Calculated properties

crystal, space group, system, method, remark, result, measured
K₂Na₂ThO₄, C2/m, "Rb substituting for K, 1 out of 6", HSE06 hybrid DFT, -, calculated widest gap near the Fermi level 3.318 eV; calculated gap between filled and empty levels 3.318 eV, -
NbRh5, -, "(100) film, about 8 Å thick, with Ta for the outermost Nb", rev-vdW-DF2, -, work function 4.88 eV, -
(101)-oriented Sc₂TiZn₃ surface, P4/mmm, t_film = 12.3 Å, DFT-LDA, -, density of states within about 0.2 eV of the Fermi level 1.176 states/eV per atom, -
Mg3V2O8, Cmce, "Sb substituting for Mg (site 2 of 2), 1 in 6", HSE06 hybrid DFT, -, calculated widest gap near the Fermi level 1.769 eV; calculated gap between filled and empty levels 0.119 eV; net spin moment of the cell 1 μB; largest spin moment on one atom 0.462 μB, "undoped Mg3V2O8 (Cmce): optical gap = 3.85 eV (fundamental absorption boundary, optical absorption)"
FrCu3S2, P-3m1, -, HSEsol, -, calculated widest gap near the Fermi level 2.644 eV; calculated gap between filled and empty levels 2.644 eV, -
Ti₂NbSi₆, C222, -, r2SCAN+SOC, -, density of states within about 0.4 eV of the Fermi level 0.305 states/eV per atom, -
(0001)-oriented MgCoO₃ surface, R-3, t_film = 18.0 Å, optPBE-vdW, -, calculated band gap 0.00 eV, -
Sb₄In₂Se₇SCl₂, P1, -, PET-OMAD-S (machine-learned potential), -, bulk modulus 43 GPa, -
(001)-oriented NdSF surface, P4/nmm, t_film = 6.8 Å, HSE06 hybrid DFT, -, electron affinity 4.48 eV, -
CdNb2O6, Amm2, -, HSE06 hybrid DFT, -, density 3.715 g/cm³; mean distance to the nearest neighbour 1.880 Å; lattice constant a 5.554 Å; lattice constant b 5.939 Å; lattice constant c 10.69 Å; mean distance from Nb to its nearest neighbour 1.733 Å, "CdNb2O6 (Pbcn): density = 5.93 g/cm³ (single crystal, 290 K)"
Ti₄Mo₂CoNi, I4/mmm, -, DFT (PBEsol), -, formation energy -0.27 eV per atom, -
CoCuAl₂, Fm-3m, -, SevenNet-0 (machine-learned potential), -, lowest optical phonon at the zone centre (negative if imaginary) 102.0 cm⁻¹, -
Li₂BaCaP₂, P-3m1, "Sr_{Ba} center, 1 in every 4 substituted", r2SCAN meta-GGA, -, lattice constant a 4.396 Å; lattice constant c 7.795 Å; mean distance from the doped site to its 14 nearest neighbours 3.477 Å; change in volume per atom -1.518 %, -
NbAu₂, P6/mmm, "Hf_{Nb} center, 1 in every 9 substituted", DFT (PBEsol), -, density of states within about 0.4 eV of the Fermi level 0.344 states/eV per atom, -
CsRbBr₂F₂, I4mm, -, r2SCAN meta-GGA, -, electron effective mass 1.40 electron masses, -
BiRhF₆, R-3, "Co_{Rh} center, 1 in every 4 substituted", r2SCAN meta-GGA, "doubtful: the run may have ended in a false, metastable or unconverged electronic or spin state", substitution energy -1.25 eV, -